- AgRbPo (Pnma): r²SCAN+rVV10 D_calc 6.94 g cm⁻³, cohesive energy 2.73 eV/atom
- MnCuK2Cl6 (P4/mnc): r²SCAN+U+rVV10 D_calc 2.91 g cm⁻³, energy relative to the most stable decomposition products 9 meV atom⁻¹